{"formula": "O vacancy with added NH near the interface of Al2O3 on As-terminated In0.5Ga0.5As(001)", "case": "1.0 Å deep in a-Al2O3 from interface 1 (top As-terminated (001) surface of In0.5Ga0.5As)", "xc": "HSE06", "remark": "one site in one model", "net spin magnetic moment in charge state 0 [μ_B]": 0.00}